Relaxed structures from a DFT study of interstitial H near the interface of SiO2 on Si(001)

They can include metastable forms and reference structures, such as a clean host or a free molecule. Learned potentials proposed many of the starting structures, and made any amorphous part.

A periodic cell (H13O172Si332, net moment 1 μB), relaxed in HSE06:
517
Lattice="12.1738 12.1738 0 -12.1738 12.1738 0 -0.3008 0.1299 29.8115" pbc="T T T"
O 0.972 8.331 0.035
O 0.97 20.505 0.034
O 5.984 6.081 0.134
Si -2.802 11.263 0.139
Si 9.374 11.265 0.132
O 5.985 18.257 0.133
O -8.35 13.551 0.254
O 3.825 13.552 0.254
Si 2.466 8.955 0.42
Si 2.464 21.129 0.421
O -1.74 10.115 0.519
O -1.737 22.292 0.513
Si 4.494 5.56 0.649
Si -9.902 13.099 0.57
Si 2.273 13.098 0.571
Si 4.494 17.735 0.648
Si -4.703 6.626 0.697
Si -0.444 7.686 0.657
Si -5.043 10.572 0.66
Si 7.133 10.573 0.656
Si -6.871 14.091 0.724
Si 5.304 14.092 0.723
Si -4.703 18.799 0.698
Si -0.446 19.86 0.656
Si -0.26 3.914 0.769
Si -0.261 16.087 0.77
Si -2.606 3.298 0.929
Si -2.606 15.471 0.931
O -2.303 12.503 1.028
O 9.872 12.505 1.022
Si -9.844 10.983 1.706
Si 2.332 10.982 1.705
Si 3.526 7.345 1.837
Si 3.524 19.518 1.836
Si -1.257 21.615 1.947
Si 1.123 2.437 1.976
Si -0.068 5.878 2.009
Si -4.961 8.595 1.958
Si 7.213 8.596 1.956
Si -1.257 9.438 1.951
Si -6.051 12.253 1.953
Si 6.124 12.253 1.951
Si 1.124 14.611 1.975
Si -0.068 18.052 2.008
Si -3.753 4.978 2.064
Si -7.345 15.915 2.081
Si 4.829 15.916 2.08
Si -3.753 17.152 2.065
Si -2.509 13.577 2.245
Si 9.665 13.577 2.241
Si 0.527 10.418 3.187
Si -7.993 11.561 3.166
Si 4.183 11.561 3.165
Si 0.525 22.592 3.188
Si 2.929 3.146 3.331
Si 1.774 6.646 3.275
Si -6.844 8.012 3.254
Si 5.331 8.013 3.255
Si 2.929 15.32 3.331
Si 1.773 18.82 3.275
Si -1.919 5.563 3.411
Si -3.126 9.096 3.354
Si 9.048 9.098 3.351
Si -5.527 16.462 3.427
Si 6.647 16.463 3.426
Si -1.918 17.737 3.41
Si -0.586 1.783 3.468
Si -4.363 12.864 3.46
Si 7.812 12.865 3.457
Si -0.583 13.957 3.468
Si 1.135 8.551 4.559
Si -7.418 9.803 4.643
Si 4.758 9.806 4.645
Si -8.622 13.398 4.574
Si 3.553 13.399 4.573
Si 1.134 20.725 4.56
Si -1.293 3.682 4.708
Si 2.371 4.921 4.734
Si -6.178 6.183 4.654
Si 5.996 6.183 4.655
Si -3.727 10.963 4.69
Si 8.448 10.965 4.687
Si -0.041 12.11 4.74
Si -1.29 15.856 4.705
Si 2.371 17.096 4.736
Si -0.044 24.285 4.741
Si -2.517 7.349 4.782
Si -4.966 14.661 4.805
Si 7.21 14.661 4.802
Si -2.514 19.524 4.779
Si -0.643 7.976 6.032
Si 2.937 9.159 5.986
Si -5.578 10.366 6.023
Si 6.6 10.372 6.023
Si -10.388 12.787 6.029
Si 1.788 12.787 6.028
Si -6.839 14.011 6.032
Si 5.337 14.012 6.03
Si -0.644 20.15 6.033
Si 2.936 21.332 5.987
Si -3.107 3.079 6.092
Si 0.527 4.309 6.055
Si 4.206 5.532 6.05
Si -4.372 6.739 6.073
Si -1.906 11.559 6.06
Si 10.265 11.561 6.062
Si -3.103 15.252 6.088
Si 0.527 16.484 6.056
Si 4.206 17.707 6.051
Si -4.369 18.915 6.069
Si 1.147 2.459 7.373
Si -3.747 4.908 7.425
Si -0.069 6.138 7.396
Si 3.571 7.356 7.386
Si -4.97 8.561 7.422
Si 7.209 8.564 7.416
Si -1.289 9.759 7.428
Si -9.814 10.969 7.389
Si 2.363 10.969 7.389
Si -6.19 12.193 7.383
Si 5.989 12.2 7.385
Si -2.5 13.407 7.402
Si 9.671 13.408 7.407
Si 1.148 14.632 7.373
Si -7.396 15.852 7.39
Si 4.781 15.853 7.387
Si -3.74 17.082 7.418
Si -0.069 18.313 7.398
Si 3.571 19.53 7.388
Si -1.291 21.934 7.428
Si -0.675 1.863 8.746
Si -1.899 5.523 8.749
Si -4.35 12.808 8.726
Si 7.823 12.819 8.739
Si -0.675 14.036 8.745
Si -9.216 15.252 8.747
Si 2.962 15.254 8.742
Si 1.755 6.728 8.751
Si -6.787 7.941 8.779
Si 5.392 7.943 8.769
Si -3.127 9.145 8.775
Si 0.536 10.399 8.763
Si -8.002 11.575 8.756
Si 4.178 11.578 8.753
Si -5.569 16.45 8.757
Si 6.596 16.453 8.769
Si -1.9 17.7 8.752
Si 1.756 18.903 8.753
Si -3.128 21.322 8.777
Si 0.533 22.572 8.764
Si -1.274 3.696 10.106
Si 2.373 4.901 10.111
Si -2.533 7.304 10.132
Si 1.127 8.551 10.092
Si -7.396 9.767 10.124
Si 4.791 9.768 10.116
Si -3.736 10.999 10.095
Si 8.438 11.004 10.099
Si -12.246 12.234 10.117
Si -0.073 12.233 10.117
Si -8.616 13.418 10.099
Si 3.564 13.423 10.093
Si -4.944 14.626 10.096
Si 7.232 14.639 10.118
Si -1.272 15.87 10.104
Si 2.376 17.074 10.11
Si -6.182 18.273 10.128
Si 5.976 18.272 10.147
Si -2.534 19.482 10.136
Si 1.123 20.725 10.095
Si 2.953 9.141 11.438
Si -6.779 14.025 11.437
Si 5.389 14.028 11.448
Si -3.115 15.261 11.44
Si -3.109 3.106 11.464
Si 0.568 4.276 11.471
Si 4.173 5.503 11.509
Si -4.354 6.675 11.5
Si -0.693 7.927 11.452
Si -5.562 10.399 11.452
Si 6.617 10.4 11.46
Si -1.914 11.628 11.45
Si 10.261 11.635 11.45
Si -10.432 12.832 11.491
Si 1.747 12.841 11.479
Si 0.575 16.452 11.467
Si 4.151 17.681 11.538
Si -4.356 18.854 11.505
Si -0.694 20.102 11.458
Si 2.938 21.316 11.453
Si -0.029 6.104 12.802
Si 3.539 7.351 12.845
Si -4.982 8.547 12.766
Si 7.201 8.553 12.786
Si -1.341 9.767 12.756
Si -9.856 10.957 12.785
Si 2.334 10.964 12.757
Si -6.174 12.228 12.812
Si 5.999 12.229 12.821
Si -2.494 13.472 12.812
Si 9.682 13.475 12.819
Si -7.366 15.822 12.832
Si -0.033 18.273 12.803
Si -1.333 21.952 12.756
Si 1.184 2.485 12.891
Si -3.727 4.864 12.914
Si 1.186 14.662 12.889
Si 4.799 15.819 12.853
Si -3.745 17.013 12.882
Si 3.494 19.532 12.88
Si -6.795 7.972 14.136
Si -3.186 9.202 14.102
Si 0.503 10.321 14.074
Si -8.028 11.562 14.109
Si 4.141 11.562 14.115
Si -4.347 12.924 14.148
Si -1.83 17.638 14.132
Si -3.156 21.381 14.114
Si 0.48 22.498 14.115
Si -0.679 1.903 14.213
Si -1.814 5.512 14.175
Si 1.744 6.7 14.239
Si 5.383 7.986 14.153
Si 7.83 12.923 14.155
Si -0.678 14.075 14.202
Si -9.119 15.202 14.268
Si 3.04 15.201 14.292
Si -5.598 16.401 14.265
Si 6.578 16.398 14.274
Si 1.686 18.894 14.298
Si -2.433 19.534 15.327
Si -2.451 7.407 15.412
Si -3.797 11.071 15.421
Si 8.377 11.067 15.428
Si -0.095 12.149 15.397
Si -0.108 24.329 15.432
Si -6.195 6.168 15.474
Si 1.062 8.548 15.546
Si -7.37 9.785 15.498
Si 4.776 9.794 15.527
Si -6.158 18.353 15.471
Si -1.245 3.719 15.629
Si 2.519 4.903 15.592
Si -8.57 13.295 15.595
Si 3.593 13.28 15.613
Si -1.254 15.88 15.628
Si 2.487 17.082 15.615
Si 0.957 20.742 15.633
Si -5.036 14.565 15.729
Si 7.15 14.566 15.743
Si -4.227 6.6 16.63
Si -4.17 18.778 16.631
Si -1.883 11.432 16.704
Si 10.245 11.514 16.746
Si -9.307 9.357 16.752
Si 2.841 9.363 16.805
Si -5.728 10.931 16.752
Si 6.442 10.93 16.757
Si -10.366 12.292 16.774
Si 1.779 12.28 16.785
Si -3.284 3.564 16.876
Si 0.697 4.317 16.918
Si -0.916 8.457 16.862
Si -3.298 15.722 16.865
Si 0.662 16.523 16.938
Si 4.337 5.583 16.992
Si -6.641 13.215 16.986
Si 5.533 13.218 16.991
Si 4.312 17.75 17.001
O -3.879 5.074 17.103
O -3.874 17.239 17.098
O -1.429 9.951 17.23
O -9.739 10.857 17.238
O 2.327 10.828 17.307
O -1.554 22.246 17.43
O 0.414 5.758 17.613
O 0.342 17.975 17.605
Si -0.341 21.198 17.648
H -7.359 16.529 17.694
H 4.797 16.521 17.695
H 9.962 12.519 17.806
O -4.318 7.638 17.884
H -2.125 12.312 17.876
O -4.304 19.812 17.878
O 3.102 8.429 18.139
O -5.292 10.16 18.147
O 6.883 10.158 18.148
O 3.112 20.605 18.102
O 1.064 3.317 18.155
O -10.872 12.912 18.193
O 1.256 12.96 18.167
O 1.035 15.544 18.193
O -2.959 3.12 18.419
O -0.822 7.833 18.367
O -3.005 15.243 18.405
O -1.019 19.976 18.464
Si 4.17 7.303 18.635
Si 4.164 19.481 18.629
H 0.648 21.822 18.551
Si -0.465 6.341 18.833
Si -5.134 8.684 18.794
Si 7.051 8.68 18.788
Si -0.555 18.49 18.842
O 5.567 8.064 18.947
Si 1.597 2.075 19.033
O -1.806 5.47 18.978
O -6.617 8.069 18.953
Si 1.575 14.275 19.03
O -1.861 17.578 18.97
Si -7.564 13.499 19.205
Si 4.592 13.508 19.2
O -8.969 14.354 19.243
O 3.187 14.363 19.223
Si -2.509 4.156 19.589
Si -2.553 16.264 19.586
O -7.854 12.012 19.819
O 4.297 12.02 19.812
O 3.732 6.722 20.111
O 3.725 18.904 20.11
O 0.399 6.335 20.175
O -4.329 8.83 20.181
O 7.852 8.83 20.179
O -6.531 14.273 20.183
O 5.617 14.285 20.186
O 0.335 18.457 20.171
O 0.776 1.97 20.424
O -3.767 4.65 20.444
O 0.775 14.138 20.431
O -3.8 16.761 20.45
O -1.416 3.411 20.475
O -1.451 15.527 20.464
H -10.044 10.996 20.607
H 2.118 11.001 20.621
O -6.1 17.899 20.806
O 6.079 17.914 20.799
H 2.399 20.054 21.019
H 2.405 7.956 21.062
O -3.471 11.145 21.139
O 8.718 11.147 21.132
Si -8.716 11.389 21.07
Si 3.45 11.393 21.071
O 10.581 13.049 21.131
O -4.166 13.643 21.121
O 7.99 13.635 21.091
Si -0.642 2.196 21.166
O -1.579 13.013 21.164
Si -0.645 14.345 21.174
Si 4.701 6.357 21.38
Si 4.702 18.535 21.375
Si -4.907 4.926 21.527
Si -4.056 9.69 21.522
Si 8.121 9.696 21.517
Si -5.629 14.187 21.521
Si 6.54 14.197 21.509
Si -4.923 17.077 21.539
Si 0.51 19.111 21.632
O 1.687 20.21 21.646
Si 0.536 6.96 21.653
O 1.712 8.059 21.719
O -7.966 10.11 21.71
O 4.207 10.111 21.7
Si -3.063 12.601 21.677
Si 9.108 12.614 21.656
O -0.848 7.668 22.059
O -5.486 15.678 22.125
O 6.713 15.691 22.096
O -0.858 19.84 22.057
O -7.144 7.697 22.206
O 5.039 7.7 22.199
O -8.839 12.53 22.215
O 3.342 12.531 22.22
O 3.995 5.236 22.299
O -5.455 9.79 22.305
O 6.719 9.802 22.295
O 3.999 17.406 22.287
O -2.982 9.024 22.503
O -2.986 21.203 22.506
O 0.792 5.702 22.634
Si -6.943 9.25 22.599
Si 5.233 9.254 22.59
O -6.327 13.238 22.641
O 5.851 13.258 22.643
O 0.786 17.871 22.63
O -0.401 2.654 22.698
O -0.399 14.829 22.697
O -4.407 5.817 22.782
O -4.406 17.977 22.78
O -2.207 4.57 23.202
Si -1.79 8.237 23.221
Si -7.85 13.311 23.216
Si 4.329 13.318 23.219
O -8.278 14.861 23.173
O 3.892 14.865 23.176
O -2.201 16.746 23.202
Si -1.796 20.41 23.222
O -3.137 12.682 23.292
O 9.04 12.704 23.272
Si 3.875 4.238 23.566
Si 3.876 16.417 23.562
Si -1.169 3.51 23.837
Si -1.166 15.683 23.836
Si -3.22 5.641 23.866
Si -3.22 17.811 23.866
O -2.443 7.033 24.091
O -2.452 19.207 24.09
Si 1.081 5.315 24.163
O -0.908 9.149 24.232
O -7.174 9.419 24.2
O 5.001 9.42 24.192
Si 1.079 17.492 24.161
O -0.911 21.32 24.233
O 2.458 4.51 24.273
O 2.462 16.698 24.27
O -0.865 12.418 24.486
O 11.301 12.416 24.484
Si -2.317 13.107 24.607
Si 9.852 13.111 24.598
O 5.044 16.709 24.648
O -2.066 2.523 24.741
O -0.083 4.325 24.71
O -7.941 12.635 24.691
O 4.24 12.64 24.694
O -2.067 14.695 24.737
O -0.079 16.496 24.711
O -7.133 16.702 24.655
O 1.148 6.665 25.029
O -10.482 11.998 24.981
O 1.7 11.998 24.982
O 1.141 18.843 25.025
O 4.803 7.057 25.157
O 4.802 19.234 25.164
O -3.765 5.108 25.281
O -3.764 17.277 25.281
Si -6.738 8.512 25.472
Si 5.435 8.51 25.465
O -5.116 8.505 25.638
O 7.058 8.504 25.633
Si -11.954 12.154 25.629
Si 0.227 12.153 25.63
Si -0.996 9.37 25.842
Si -9.093 12.281 25.773
Si 3.088 12.282 25.775
Si -0.998 21.543 25.842
Si 4.947 5.612 25.853
O -3.094 12.634 25.919
O 9.065 12.63 25.902
Si 4.947 17.786 25.853
O -2.583 9.413 26.122
O -2.585 21.586 26.124
O -0.243 10.741 26.305
O -0.248 22.915 26.304
Si 1.128 7.371 26.477
O 2.262 8.523 26.513
Si 1.126 19.545 26.475
O 2.263 20.694 26.512
O 0.318 1.303 26.6
O -0.301 8.127 26.632
Si -4.098 9.271 26.645
Si 8.073 9.269 26.644
O 0.323 13.476 26.601
O -0.301 20.303 26.634
O -8.874 11.008 26.738
O 3.308 11.009 26.739
O -9.264 13.567 26.749
O -5.889 17.9 26.735
O 6.285 17.9 26.736
Si -4.415 5.074 26.752
O 3.687 5.219 26.764
O -4.699 10.763 26.833
O 7.471 10.761 26.833
O 2.914 13.568 26.752
Si -4.416 17.246 26.752
O 3.688 17.386 26.762
O -7.363 8.991 26.89
O 4.811 8.987 26.884
Si -3.877 12.105 27.205
Si 8.293 12.104 27.197
O -4.704 15.731 27.213
O 7.472 15.732 27.211
Si -8.859 9.485 27.266
Si 3.318 9.485 27.265
Si -10.612 14.098 27.481
Si 1.565 14.097 27.483
O 1.755 3.545 27.637
O 1.403 6.201 27.582
O 1.756 15.717 27.639
O 1.403 18.372 27.576
Si 2.49 5 27.815
O -3.45 5.891 27.769
O -4.88 13.219 27.781
O 7.293 13.22 27.776
Si 2.491 17.172 27.813
O -3.451 18.063 27.769
O -4.005 8.48 28.049
O -4.009 20.652 28.047
O -2.841 11.731 28.386
O 9.333 11.734 28.377
Si -4.877 14.696 28.431
Si 7.297 14.696 28.428
Si -3.435 7.159 28.809
Si -3.437 19.331 28.808
O -9.168 9.391 28.854
O 3.01 9.389 28.854
O -10.888 13.39 28.912
O 1.287 13.388 28.913
H -0.165 4.278 29.171
H -6.131 10.488 29.23
H 6.042 10.488 29.228
H -0.167 16.45 29.17
O 3.177 5.17 29.274
O -1.91 7.427 29.35
O -6.271 14.771 29.267
O 5.904 14.771 29.265
O 3.178 17.346 29.272
O -1.912 19.602 29.348
O -3.613 14.995 29.382
O 8.562 14.995 29.379
